Simulation summary

| Crystal | Symmetry | Theory | Result |
|---|---|---|---|
| Ca2FeTiO6 | P-1 | DFT-r2SCAN | net moment 0.00 μB/atom |
| Cr₄Mn₂TeSe₇ | R3m | DFT-r2SCAN | volume 22.3 Å³/atom |